HfAlSe [P4/nmm] was studied in HISS, where its calculated electronic band gap equals 0.00 eV.
Within SG4, Rb2LaBiS4 [P2/m] is found to have a calculated electronic band gap of 1.96 eV.